Computed values

Task: estimate the PBEsol on r2SCAN+rVV10 geometries result for an unsupported 5-cation-layer (111) slab cleaved from ferroelectric o-Hf₀.₅Zr₀.₅O₂ (Pca21) (polar axis ∥ c, Hf–Zr alternating planes, -1.5% biaxial strain, 1(OH⁻ on +P face + H⁺ on −P face) per 44 Å²) (remark: not checked against measurements; the bare film is only metastable).
Answer: ΔE per surface charge pair added by H₂O uptake, vs. the bare slab (negative if favorable) -2.333 eV

Q: What does PBEsol on r2SCAN+rVV10 geometries give for an unsupported 6-cation-layer (010) slab cleaved from ferroelectric o-ZrO₂ (Pca21) (polar axis ∥ c, double-sided HF adsorption at 1 per 27 Å² per face) (remark: not checked against measurements; the bare film is only metastable)?
A: The binding energy per adsorbed HF relative to the pristine film (negative for favorable binding) is -2.150 eV.

Q: What does LDA on r2SCAN+rVV10 geometries give for an unsupported 6-cation-layer (010) slab cleaved from ferroelectric o-HfO₂ (Pca21) (polar axis ∥ c, double-sided H₂O adsorption at 1 per 26 Å² per face) (remark: the same calculation in r2SCAN+rVV10 missed its lab check; the bare film is only metastable)?
A: The binding energy per adsorbed H₂O relative to the pristine film (negative for favorable binding) is -2.314 eV.